We ran r²SCAN on clean Si-terminated NiSi(001) surface (MnP-type structure) (as-cut spacing of 0.59 Å from the top layer to the (Ni) layer below, A = 103 Å² per surface cell) (remark: the bare face reconstructs in this cell) and found that its Δd12 is -33.1 %. We ran r²SCAN on clean Sc-terminated ScSi(010) surface (CrB-type structure) (surface termination: first layer 0.58 Å above second layer ((Si)), primitive in-plane cell) and found that its Δd12 is -31.0 %. When D513 Cu2Al3(11-20) with a flat, clean surface ((1×1) surface cell) is calculated with r²SCAN, the Δd12 is 1.3 %. When clean Al-terminated IrAl(100) surface (CsCl-type structure) ((1×1) surface cell) is calculated with r²SCAN, the Δd12 is -1.2 %. When fluorite AuAl2(110) with a flat, clean surface ((1×1) surface cell) is calculated with r²SCAN (remark: the bare face reconstructs in a wider cell), the Δd12 is -1.7 %.